Computed values

With DFT-r2SCAN, we obtain for a film, in (001) orientation, of IrNiO4 (roughly 10 angstroms thick, using the ordered phase's crystallographic axes, outermost oxygen atoms replaced by sulfur) (remark: doubtful: the cells may be in different spin or electronic states, so their differences needn't come from the stated change) a mean density of states in a window of roughly ±0.2 eV centred on E_F of 0.561 states/eV per atom.

With DFT-PBEsol, we obtain for the (0001) surface of BaMn3As3 [#176] (film 10.2 angstroms in thickness) a mean density of states in a window of roughly ±0.2 eV centred on E_F of 0.726 states/eV per atom, a spin polarisation in the vicinity of the Fermi level of 45.19 % and a max. atomic spin moment m_s of 0.737 μB.

With PBEsol+D3, we obtain for the (100) surface of MgGa2Al2 [I4/mmm] (10.3 Å film) (remark: doubtful) a mean density of states in a window of roughly ±0.2 eV centred on E_F of 0.374 states/eV per atom.

Calculations on the (100) surface of In4GeS3 [#59] (film 8.3 angstroms in thickness) with DFT-HSE06 yield a mean density of states in a window of roughly ±0.2 eV centred on E_F of 0.265 states/eV per atom.

With DFT-r2SCAN, we obtain for the (11-20) surface of dhcp FeH [P63/mmc] (3.9 Å film) a mean density of states in a window of roughly ±0.2 eV centred on E_F of 0.367 states/eV per atom, a spin polarisation in the vicinity of the Fermi level of -58.60 % and a max. atomic spin moment m_s of 2.738 μB.

Calculations on the (100) surface of TiRh5Zn2 [#139] (film 9.8 angstroms in thickness) with DFT-HSE06 yield a mean density of states in a window of roughly ±0.2 eV centred on E_F of 0.499 states/eV per atom.

Calculations on the (110) surface of MgNiN [#123] (film 8.8 angstroms in thickness) with DFT (LDA) yield a mean density of states in a window of roughly ±0.2 eV centred on E_F of 0.604 states/eV per atom, a spin polarisation in the vicinity of the Fermi level of -3.11 % and a max. atomic spin moment m_s of 0.173 μB.

With HSE06+D3(BJ), we obtain for Lu2SnCl2 [#164] a mean density of states in a window of roughly ±0.2 eV centred on E_F of 0.093 states/eV per atom.

With DFT-HSE06, we obtain for the (110) surface of Ni5In3Sn2 [#63] (film 7.9 angstroms in thickness) a mean density of states in a window of roughly ±0.2 eV centred on E_F of 0.381 states/eV per atom.

With DFT-r2SCAN, we obtain for a film, in (110) orientation, of Sr4RhAg2 (roughly 13 angstroms thick, using the ordered phase's crystallographic axes, outermost strontium atoms replaced by sodium) a mean density of states in a window of roughly ±0.2 eV centred on E_F of 0.585 states/eV per atom.

Calculations on the (100) surface of VGe2 [#139] (film 8.1 angstroms in thickness) with DFT-r2SCAN (remark: doubtful) yield a mean density of states in a window of roughly ±0.2 eV centred on E_F of 0.590 states/eV per atom, a spin polarisation in the vicinity of the Fermi level of -10.13 % and a max. atomic spin moment m_s of 2.322 μB.

Calculations on LaYGa2Al2 [#164] with DFT-r2SCAN yield a mean density of states in a window of roughly ±0.2 eV centred on E_F of 0.468 states/eV per atom.